Computed values

## bare α-Al2O3(0001), surface Al atom (bonded to 3 O, and to Cl of the adsorbate; 0.4 Å above the adsorbate-free surface's top heavy atom) beside reacted BCl3 (split into BCl2 (on Al and O) and Cl (on Al)), coverage 0.73 per nm²
PBEsol ΔSCF on r2SCAN+rVV10 geometries results
remark: its lab check passed, but had no case like this; other products may be lower
core-level Al 2p3/2 binding-energy shift (relative to the substrate's own line): 0.82 eV

## bare (110) face of NiAl, surface Al atom (bonded to 6 Ni and 4 Al, and to B of the adsorbate; 0.1 Å above the adsorbate-free surface's top heavy atom) beside intact adsorbed BH3, adsorbate coverage of 1.08 per nm²
PBEsol ΔSCF on r2SCAN+rVV10 geometries results
remark: its lab check passed, but had no case like this
core-level Al 2p3/2 binding-energy shift (relative to the substrate's own line): 0.20 eV